Calculated properties

When the In-Sn-Pb compound In₈SnPb (C2/m, no. 12) is calculated with PBEsol, the bulk modulus K is 45 GPa.